Q: What does PET-OMat-S (machine-learned potential) give for CdN2Ti (No. 166)?
A: The elastic constant C44 is 25.26 GPa.